DFT results

compound; system; functional; remark; energy of the 0/-1 transition level relative to the valence-band edge of Al0.25Ga0.75N [eV]
interstitial H near the interface of Si3N4 on the polar faces of Al0.25Ga0.75N; 0.1 Å into the amorphous Si3N4 from interface 2, the N face, (000-1), of Al0.25Ga0.75N against Si3N4, bonded to 1 N at charge +1, bonded to 1 Si at charge -1; TASK; "one site in one model; a metastable level in HSE06; includes a wider rearrangement of the stack; the H stays a proton, with its electrons on the stack's own atoms; its depth differs with its charge; the same calculation in HSE06 missed its lab check"; 1.23
Ga_Si near the interface of the SiO2-capped polar faces of Al0.25Ga0.75N; interface 2, Al0.25Ga0.75N (000-1) (N face)/amorphous SiO2, d = 1.2 Å into the SiO2, site bonded to 1 N + 3 O atoms; DFT (r2SCAN); "one site in one model; a metastable level in HSE06; the same calculation in HSE06 missed its lab check"; 0.24